DFT results

amorphous In-Ga-Zn-O (In:Ga:Zn = 2:1:1), O atom (neighbours In at 2.05 Å (which has 5 O), In at 2.09 Å (6 O), In at 2.29 Å (4 O); 2.26 Å from the defect) at an O vacancy holding one H (charge -1; as H on metal; the missing O was bonded to 3 In and 1 Zn; nearest metals Ga at 1.6 Å, In at 1.7 Å, In at 2.4 Å, Zn at 3.0 Å and In at 3.6 Å) | HSE06 ΔSCF on r2SCAN geometries (remark: not checked against measurements; a learned potential made the glass; metals trap two of the electrons, and in HSE06 such forms are almost never as stable as charge +1; without the cell's charged background, about 0.2 eV higher per unit of positive charge) | O 1s BE shift vs. mean O BE of the defect-free film: -1.02 eV
amorphous InGaZnO4 cooled from the melt at 270 K/ps, O atom (of those within 4 Å) whose 1s level changes most at an O vacancy (charge 0) | HSE06 ΔSCF on r2SCAN geometries (remark: not checked against measurements; a learned potential made the glass; some sites may ionize in a larger cell; some sites aren't minima in HSE06; some sites include a lasting rearrangement of the glass) | ΔEB(O 1s) averaged over the 3 sites with a first coordination shell of 2 In and 2 Zn, measured from the mean O value in the film without defects: -0.39 eV | mean shift in O 1s core-electron binding energy (ΔCEBE) across the 4 sites whose first coordination shell is 3 In, measured from the O average in the defect-free film: -0.78 eV | mean O 1s core-level binding-energy shift over the 3 sites bonded to 1 In, 1 Ga and 1 Zn (relative to the O mean in the defect-free film): 0.18 eV
amorphous In-Zn oxide (In:Zn = 1:1), O atom (of a hydroxyl; neighbours Zn at 2.02 Å (which has 4 O), In at 2.21 Å (6 O), Zn at 2.27 Å (5 O); H at 0.990 Å; 0.99 Å from the defect) at interstitial H (charge +1; as a hydroxyl; nearest metals Zn at 2.4 Å, In at 2.5 Å, Zn at 2.6 Å, In at 2.6 Å and In at 2.7 Å) | HSE06 ΔSCF on r2SCAN geometries (remark: a learned potential made the glass; without the cell's charged background, about 0.2 eV higher per unit of positive charge) | O 1s BE shift vs. mean O BE of the defect-free film: 1.21 eV
low quartz (silica), pair made of substitutional C on the O site and the H interstitial (C_{O}–H_{i}), charge +1, atom: O with 2 Si at 1.61 to 1.64 Å, 2.6 Å from the defect | r2SCAN ΔSCF (remark: such values missed their lab check) | O 1s binding energy shift with respect to the pristine bulk: 0.97 eV | O 1s BE shift due to initial-state effects, relative to the perfect lattice: 1.50 eV | final-state relaxation contribution to the O 1s BE shift from the perfect-lattice value: -0.53 eV
amorphous HfO2 on amorphous InGa3Zn2O8, O atom (bonded to 2 Ga at 1.94 to 2.15 Å, 1 Zn at 1.98 Å and 1 In at 2.21 Å; 2.3 Å from the defect's centre; 4.7 Å into the amorphous InGa3Zn2O8 from the interface) at an O vacancy (charge +2; 4.1 Å into the amorphous InGa3Zn2O8 from the interface) in a stack | PBEsol ΔSCF on HSE06 geometries (remark: atoms' shifts narrowly missed their lab check; one small model of the interface; includes a wider rearrangement of the stack; atoms move off their sites) | ΔBE(O 1s) vs. the interior mean of defect-free amorphous InGa3Zn2O8: 1.16 eV | initial-state (IS) core-level shift ΔEIS of O 1s, with the mean binding energy inside the defect-free amorphous InGa3Zn2O8 taken as zero: 1.39 eV | final-state shift ΔEFS(O 1s) vs. the mean line inside a-InGa3Zn2O8 without the defect: -0.23 eV
amorphous In-Ga-Zn-O (In:Ga:Zn = 2:1:2), O atom (neighbours Zn at 1.97 Å (which has 4 O), In at 2.11 Å (6 O), In at 2.22 Å (5 O), In at 2.34 Å (6 O); 2.72 Å from the defect) at an O vacancy holding one H (charge +1; as H on metal; the missing O was bonded to 2 In and 2 Zn; nearest metals Zn at 1.8 Å, Zn at 1.9 Å, In at 2.2 Å, In at 2.6 Å and Ga at 3.4 Å) | HSE06 ΔSCF on r2SCAN geometries (remark: not checked against measurements; a learned potential made the glass; without the cell's charged background, about 0.2 eV higher per unit of positive charge) | O 1s BE shift vs. mean O BE of the defect-free film: 0.28 eV
amorphous In-Ga-Zn-O (In:Ga:Zn = 1:2:1), O atom (neighbours Ga at 1.91 Å (which has 4 O), Zn at 1.97 Å (5 O), Zn at 2.05 Å (4 O), Zn at 2.10 Å (4 O)), defect-free, quenched sample 2 | r2SCAN ΔSCF (remark: not checked against measurements; a learned potential made the glass) | O 1s BE shift vs. mean O BE of the defect-free film: 0.28 eV
m-zirconia, pair made of substitutional Cl on the O site and a Zr vacancy (Cl_{O}–V_{Zr}), charge -3, on the O site with 3 Zr at 2.05 to 2.16 Å, atom: O with 2 Zr at 1.92 to 2.00 Å, 2.2 Å from the defect | HSE06 ΔSCF on r2SCAN geometries (remark: such values missed their lab check) | O 1s BE shift referenced to the same crystallographic site in the pristine host: -1.37 eV | ΔEB(O 1s) relative to the perfect-crystal O site average: -1.62 eV
monoclinic HfO2(010) sandwiched between TiN(001) electrodes with an excess of 7.5 O atoms/nm², O atom (bonded to 3 Hf at 2.04 to 2.11 Å; 2.5 Å from the defect's centre; 4.0 Å into the monoclinic HfO2(010) from the electrode's outer plane) at F on O's site (1.6 Å into the monoclinic HfO2(010) from the electrode's outer plane) in a stack | PBEsol ΔSCF on r2SCAN geometries (remark: atoms' shifts narrowly missed their lab check; one small model of the interface) | O 1s BE shift vs. the same atom without the defect: 0.19 eV | initial-state contribution to the O 1s core-level shift relative to the same atom without the defect: 0.16 eV | final-state (screening) contribution to the O 1s binding energy shift relative to the same atom in the defect-free structure: 0.03 eV
Ir(111), with a quarter layer of O in fcc hollows (2×2), O atom (bonded to C, and to Ir of the surface) of intact adsorbed Mo(CO)6, coverage 0.98 per nm² | RPBE ΔSCF on r2SCAN+rVV10 geometries (remark: not checked against measurements; partly dissociated, with a bond stretched by over 18%; at best metastable, as a reacted form is lower; a bond of the surface opens) | chemical shift ΔEb of the O 1s photoelectron line against C-bonded O in Mo hexacarbonyl vapour, on adding the substrate's work function before adsorption: -2.42 eV
indium zinc oxide (amorphous, 1 In per 5 Zn), O atom (of those within 4 Å) whose 1s level changes most at interstitial H (charge -1) | LAK ΔSCF on r2SCAN geometries (remark: not checked against measurements; a learned potential made the glass; without the cell's charged background, about 0.2 eV higher per unit of positive charge; most sites probably have a lower form) | mean O 1s core-level binding-energy shift over 8 sites (relative to the O mean in the defect-free film): -0.14 eV | O 1s core-level binding energy shift relative to the O average in the defect-free film (minimum over 8 sites): -0.51 eV | XPS binding-energy shift of O 1s from the oxygen average in the defect-free film (highest value among 8 sites): 0.40 eV
wurtzite ZnO (space group P63mc), Ag on Zn's site next to a vacancy of O, charge +1, atom: O with 3 Zn at 1.93 to 1.94 Å and 1 Ag at 2.28 Å, 2.3 Å from the defect | r2SCAN ΔSCF (remark: such values missed their lab check) | O 1s binding energy shift with respect to the pristine bulk: -0.27 eV | O 1s BE shift due to initial-state effects, relative to the perfect lattice: -0.05 eV | final-state relaxation contribution to the O 1s BE shift from the perfect-lattice value: -0.22 eV
amorphous HfO2 and amorphous SiO2 between TiN(001) electrodes with 1.7 more O per nm², O atom (bonded to 3 Hf at 2.01 to 2.36 Å; 2.8 Å from the defect's centre; 4.3 Å into the amorphous HfO2 from the electrode's outer plane) at C on O's site (2.1 Å into the amorphous HfO2 from the electrode's outer plane) in a stack | r2SCAN ΔSCF (remark: atoms' shifts narrowly missed their lab check; one small model of the interface; includes a wider rearrangement of the stack; the shift's zero is unsure by a few tenths of an eV) | shift in the oxygen 1s core-electron binding energy from its mean between 3 and 5.5 Å from the metal in defect-free amorphous HfO2: -0.30 eV
SiO2 on the polar faces of 4H-SiC (model 2), O atom (bonded to 2 Si at 1.63 Å with an angle of 128°; 5.2 Å into the amorphous SiO2 from the interface at the Si face (0001) of 4H-SiC) in a stack | HSE06 ΔSCF (remark: atoms' shifts narrowly missed their lab check; one small model of the interface) | O 1s core-electron binding energy shift (ΔCEBE), with the a-SiO2 interior average set to zero: 0.28 eV
Al2O3 on the In-terminated InP(001) surface, O atom (bonded to 1 Al at 1.76 Å and 1 In at 2.14 Å with an angle of 103°; 0.2 Å into the amorphous Al2O3 from the interface) in a stack | HSE06 ΔSCF (remark: atoms' shifts narrowly missed their lab check; one small model of the interface) | O 1s core-electron binding energy shift (ΔCEBE), with the a-Al2O3 interior average set to zero: -1.35 eV
Si(111) surface with each topmost Si atom capped by one CH3, O atom (bonded to 2 Si of the surface) of reacted H2O2 (split into H2O (with no bond to the surface) and O (on Si)), coverage 0.87 per nm² | r2SCAN ΔSCF on r2SCAN+rVV10 geometries (remark: not checked against measurements; other products may be lower) | O 1s core-level shift with respect to O bound to H and another O in gaseous H2O2: -6.04 eV | initial-state part of the O 1s shift (relative to O bonded to H and O in gaseous H2O2): -2.46 eV | final-state (screening) part of the O 1s shift (relative to O bonded to H and O in gaseous H2O2): -3.58 eV